Calculated properties

Crystal, Case, Method, Mean Dy-O bond length [Å], Mean Dy-N bond length [Å], Shortest intermolecular F-H contact [Å], Shortest intermolecular F-F contact [Å], Shortest intermolecular F-C contact [Å], Shortest intermolecular Dy-C contact [Å]
solid Dy(bipy)(hfac)3, "molecular crystal, space group P21/c, 8 formula units per primitive cell, an ordered model of a disordered crystal", rev-vdW-DF2, 2.339, 2.502, 2.26, 2.68, 2.99, 4.37